compound, space group, functional, remark, energy relative to the ordered Imm2 structure [meV per atom]
AlZrTaC3, No. 12, PBEsol, doubtful: it includes the strain energy of another functional's geometry, 12.30